First-principles data

formula; space group; system; theory; E_vac − EF [eV]
Sc2Cr2CSi2; C2/m; (1 0 0) face, slab thickness = 12.7 Å; PBEsol; 3.66